[PBEsol on HSE06 geometries] 4H-SiC, carbon–carbon complex (C_Si–C_Si), 4H polytype, charge +1, spin 1/2, on the quasi-cubic site of Si and the quasi-cubic site of Si, about C1 symmetry, nucleus: C with 1 C at 1.56 Å and 2 Si at 1.90 to 1.91 Å, with the most spin: isotropic ¹³C hyperfine coupling a = 68.4 MHz, axial ¹³C hyperfine coupling b (A∥ = a + 2b) = 53.7 MHz, net spin on the atom (in its Voronoi cell) = 0.588 electrons
[RPBE on r2SCAN geometries] amorphous Ru50Ta50 with one Ru atom replaced by Sb, averaged over sites (remark: not checked against measurements; a learned potential made the glass; only 1 site gave a value; sites were chosen for an easy hop of the host's atom): binding energy to a neighbouring Ru vacancy (positive if they attract) = 0.45 eV, barrier to hop into a neighbouring Ru vacancy = 0.78 eV